Simulation summary

| Compound | System | Functional | Remark | Result |
|---|---|---|---|---|
| In-doped 3C-SiC (F-43m, 7.6×10²⁰ cm⁻³, 1.56% of C sites substituted) | periodic array of neutral dopants, at the undoped r2SCAN lattice, no spin-orbit coupling | TASK on r2SCAN geometries | not checked against measurements | calculated forbidden energy gap of the dopant-free host 1.990 eV |
| clean (0001) surface of ruthenium | reaction HfCp(OMe)3 → Hf(C5H5)(OMe)2* + OMe* (HfCp(OMe)3 = (cyclopentadienyl)trimethoxohafnium) at a full inhibitor layer of butanethiol (bound by BuSH → C4H9S* + ½ H2; 5.7 per nm²), 1.57 nm² cell, gas at 10 Pa | transition-state theory on r2SCAN+rVV10 | not checked against measurements; a structure isn't fully relaxed; from a constrained structure, not a true saddle; the final products' energy is unknown; with estimated vibrations | log10 of the site-normalised net rate (s⁻¹) at 150 °C, parallel reactions not considered -81.1; log10 of the site-normalised net rate (s⁻¹) at 250 °C, parallel reactions not considered -66.7; log10 of the site-normalised net rate (s⁻¹) at 350 °C, parallel reactions not considered -56.8 |
| a free-standing (001) film of 5 cation layers cut from monoclinic (P21/c) Hf0.5Zr0.5O2 | Hf and Zr in alternate planes, bare | one-shot HSE06 on r2SCAN+rVV10 orbitals and geometries | not checked against measurements; the k-mesh can miss a band edge | χ (from bulk CBM, face with higher E_vac) 2.95 eV; electron affinity (EA) based on the bulk conduction band edge, on the side where the vacuum level is lower 2.89 eV |
| isolated neutral Li–Re atom pair | lowest electronic state found, spin-unrestricted | scalar-relativistic r2SCAN | - | number of spin-up minus spin-down electrons with the atoms 1.1 Å apart 2; number of spin-up minus spin-down electrons with the atoms 1.2 Å apart 2; number of spin-up minus spin-down electrons with the atoms 1.3 Å apart 2; number of spin-up minus spin-down electrons with the atoms 1.6 Å apart 4; number of spin-up minus spin-down electrons with the atoms 1.8 Å apart 4; number of spin-up minus spin-down electrons with the atoms 2 Å apart 4 |
| pristine TiN (100) facet | surface Ti atom (bonded to 5 N, and to Pt of the adsorbate; 0.2 Å above the adsorbate-free surface's top heavy atom) beside intact adsorbed Pt(MeCp)Me3, coverage 0.86 per nm² | RPBE ΔSCF on r2SCAN+rVV10 geometries | its lab check passed, but had no case like this; partly dissociated, with a bond stretched by over 18%; its calibration, in a metal, may not carry over | Fermi-referenced Ti 2p3/2 XPS binding energy calibrated to a single measured peak 455.36 eV |
| gas-phase reaction W(vinyl)F5 → WF5 + vinyl | - | a collision-limit estimate on ωB97M(2)//PBE0-D3(BJ) | not checked against measurements | log10 of the upper-bound first-order rate constant (s⁻¹) in the high-pressure limit at 200 °C -6.7; log10 of the upper-bound first-order rate constant (s⁻¹) in the high-pressure limit at 300 °C -2.2; log10 of the upper-bound first-order rate constant (s⁻¹) in the high-pressure limit at 400 °C 1.1 |
| amorphous In-Ga-Zn-O (In:Ga:Zn = 4:2:3) | O atom (bonded to 4 In; 3.39 Å from the defect) at an O vacancy (charge 0; the missing O was bonded to 3 In and 1 Zn; nearest metals In at 1.7 Å, In at 2.1 Å, Zn at 2.4 Å, In at 2.7 Å and Zn at 3.1 Å) | DFT (r2SCAN) | such values missed their lab check; a learned potential made the glass; it may ionize in a larger cell | ¹⁷O QCC (C_Q) 2.71 MHz; asymmetry parameter of the nuclear quadrupole interaction 0.79 |
| H at the Σ13 (510)[001] symmetric tilt grain boundary in bcc Mo | 1.32 solute atoms per nm² | DFT (PBEsol) | the same calculation in r2SCAN missed its lab check | most negative segregation energy among the sites, from the most stable site in bulk Mo (negative = attractive) -1.05 eV |